With GGA-PBEsol, we obtain for Ga2TaAsO8 in Cmmm (-1.2% biaxial strain in the (010) plane) an elastic strain energy of 5.633 meV atom⁻¹ and a mean in-plane normal stress in the tension-positive convention of -7.505 GPa.